DFT results

Q: What does DFT (LDA) give for NbW2Mo4 (C2/m) (at 8 GPa)?
A: The density of states within about 0.2 eV of the Fermi level is 0.493 states/eV per atom.

Q: What does DFT-r2SCAN give for tetragonal Pt<sub>5</sub>CuP (P4/mmm) (+2.4% uniaxial strain along [100], other dimensions held)?
A: The density of states within about 0.2 eV of the Fermi level is 0.770 states/eV per atom, the energy relative to the unstrained cell is 7.691 meV/atom and the uniaxial stress, positive in tension is 6.915 GPa.

Q: What does HLE17 give for cubic copper (Fm-3m) (+1.5% uniaxial strain along [001])?
A: The density of states within about 0.2 eV of the Fermi level is 0.251 states/eV per atom and the mean Fermi velocity is 13.13 10⁵ m/s.

Task: estimate the v2-sregTM result for monoclinic In<sub>2</sub>AlAs<sub>3</sub> (Cm) (on the lattice of In2AlSb3) (remark: doubtful).
Answer: density of states within about 0.2 eV of the Fermi level 0.341 states/eV per atom

Task: estimate the r²SCAN-L result for Pt5InGe (P4/mmm) (+1.5% biaxial strain in the (001) plane, other dimensions held).
Answer: density of states within about 0.2 eV of the Fermi level 0.490 states/eV per atom

Q: What does HISS give for orthorhombic TaRuCoAl (Pmmm)?
A: The density of states within about 0.2 eV of the Fermi level is 0.298 states/eV per atom, the spin polarisation near the Fermi level is 82.92 % and the largest spin moment on one atom is 1.601 μB.

Task: estimate the DFT-HSE06 result for Sc3N (R-3c) (-1.5% biaxial strain in the (10-10) plane).
Answer: density of states within about 0.2 eV of the Fermi level 0.592 states/eV per atom

Task: estimate the DFT-r2SCAN result for rhombohedral PdPt<sub>2</sub>Si<sub>4</sub> (R-3m) (-2.4% biaxial strain in the (0001) plane, other dimensions held).
Answer: density of states within about 0.2 eV of the Fermi level 0.297 states/eV per atom, energy relative to the unstrained cell 23.31 meV/atom and mean in-plane stress, positive in tension -10.31 GPa

Task: estimate the r²SCAN+D3(BJ)-ATM+SOC result for rock-salt scandium antimonide (Fm-3m).
Answer: density of states within about 0.2 eV of the Fermi level 0.149 states/eV per atom

Q: What does DFT (LDA) give for hexagonal HfSSe (P6<sub>3</sub>mc)?
A: The density of states within about 0.2 eV of the Fermi level is 0.139 states/eV per atom.

Task: estimate the DFT-PBEsol result for PtPd7 (Cmmm) (+3% uniaxial strain along [001], other dimensions held).
Answer: density of states within about 0.2 eV of the Fermi level 2.151 states/eV per atom, energy relative to the unstrained cell 9.955 meV/atom and uniaxial stress, positive in tension 7.117 GPa

Q: What does AM05 give for TaMn2Ga (Fm-3m)?
A: The density of states within about 0.2 eV of the Fermi level is 0.796 states/eV per atom, the mean Fermi velocity is 2.175 10⁵ m/s, the spin polarisation near the Fermi level is -90.36 % and the largest spin moment on one atom is 1.106 μB.

Q: What does DFT-HSE06 give for Pt2NiAg3 (C2/m)?
A: The density of states within about 0.2 eV of the Fermi level is 0.403 states/eV per atom.

Q: What does DFT-r2SCAN give for orthorhombic Sc<sub>3</sub>S (Cmcm) (-1.5% uniaxial strain along [010])?
A: The density of states within about 0.2 eV of the Fermi level is 0.920 states/eV per atom, the energy relative to the unstrained cell is 1.753 meV/atom and the uniaxial stress, positive in tension is -1.480 GPa.

Q: What does DFT (LDA) give for inverse Heusler Mn<sub>2</sub>CoGe (-2.25% biaxial strain in the (001) plane)?
A: The density of states within about 0.2 eV of the Fermi level is 0.838 states/eV per atom, the mean Fermi velocity is 1.321 10⁵ m/s, the spin polarisation near the Fermi level is 75.43 %, the largest spin moment on one atom is 2.399 μB, the magnetocrystalline anisotropy (positive for an easy axis) is 0.046 meV/atom and the magnetocrystalline anisotropy per volume (positive for an easy axis) is 0.683 MJ/m³.

Q: What does HISS+SOC give for YPt2B2C (I4/mmm) (+2% uniaxial strain along [001])?
A: The density of states within about 0.2 eV of the Fermi level is 0.276 states/eV per atom.

Q: What does AM05 give for monoclinic InGa<sub>3</sub>N<sub>3</sub>Sb (Cm) (-2.4% biaxial strain in the (001) plane)?
A: The density of states within about 0.2 eV of the Fermi level is 0.171 states/eV per atom and the mean in-plane stress, positive in tension is -1.987 GPa.

Q: What does DFT-r2SCAN give for CaLaN (P4/nmm) (on the lattice of BaLaN)?
A: The density of states within about 0.2 eV of the Fermi level is 0.515 states/eV per atom.

Task: estimate the DFT-r2SCAN result for monoclinic Zr<sub>2</sub>V<sub>2</sub>C<sub>3</sub> (C2/m).
Answer: density of states within about 0.2 eV of the Fermi level 0.391 states/eV per atom

Task: estimate the BEEF-vdW result for orthorhombic Ti<sub>3</sub>Sn.
Answer: density of states within about 0.2 eV of the Fermi level 0.985 states/eV per atom

Task: estimate the TM result for tetragonal Pd<sub>2</sub>CuIn (P4/mmm).
Answer: density of states within about 0.2 eV of the Fermi level 0.217 states/eV per atom and mean Fermi velocity 6.152 10⁵ m/s

Task: estimate the BEEF-vdW result for B11 TiAu.
Answer: density of states within about 0.2 eV of the Fermi level 0.535 states/eV per atom and mean Fermi velocity 3.921 10⁵ m/s

Q: What does DFT-PBEsol give for rhombohedral NiRhF<sub>6</sub> (R-3) (on the lattice of GeRhF6)?
A: The density of states within about 0.2 eV of the Fermi level is 0.693 states/eV per atom, the spin polarisation near the Fermi level is -81.89 % and the largest spin moment on one atom is 1.720 μB.

Q: What does DFT-PBEsol give for orthorhombic TiVGe<sub>4</sub> (F222)?
A: The density of states within about 0.2 eV of the Fermi level is 0.445 states/eV per atom.

Task: estimate the HSE03 result for monoclinic La<sub>3</sub>Ru<sub>2</sub>Ge<sub>3</sub> (C2/m).
Answer: density of states within about 0.2 eV of the Fermi level 0.423 states/eV per atom

Q: What does MVS give for tetragonal SrNbPO<sub>2</sub> (P4/mmm)?
A: The density of states within about 0.2 eV of the Fermi level is 0.062 states/eV per atom.

Q: What does DFT (LDA) give for orthorhombic Fe<sub>5</sub>Al<sub>3</sub> (Cmmm) (+0.75% uniaxial strain along [001])?
A: The density of states within about 0.2 eV of the Fermi level is 0.923 states/eV per atom, the spin polarisation near the Fermi level is -31.32 %, the largest spin moment on one atom is 1.946 μB, the energy relative to the unstrained cell is 0.677 meV/atom and the uniaxial stress, positive in tension is 2.559 GPa.

Q: What does DFT-r2SCAN give for tetragonal CaAg<sub>6</sub>Ge<sub>2</sub> (P4/mmm) (-2% biaxial strain in the (001) plane)?
A: The density of states within about 0.2 eV of the Fermi level is 0.297 states/eV per atom and the mean in-plane stress, positive in tension is -1.219 GPa.

Q: What does DFT-PBEsol give for Fe2PtCu2Ni2 (C2/m)?
A: The density of states within about 0.2 eV of the Fermi level is 0.830 states/eV per atom, the spin polarisation near the Fermi level is -58.67 % and the largest spin moment on one atom is 2.767 μB.

Task: estimate the HSE03 result for trigonal TiSTe (P3m1) (+2.4% biaxial strain in the (0001) plane).
Answer: density of states within about 0.2 eV of the Fermi level 0.232 states/eV per atom

Task: estimate the HISS result for monoclinic Ca<sub>4</sub>Ni<sub>4</sub>Cd (C2/m) (on the lattice of Ca4Ni4Ga).
Answer: density of states within about 0.2 eV of the Fermi level 0.342 states/eV per atom

Task: estimate the MVS result for tetragonal Cu<sub>8</sub>Ge (I4/mmm).
Answer: density of states within about 0.2 eV of the Fermi level 0.269 states/eV per atom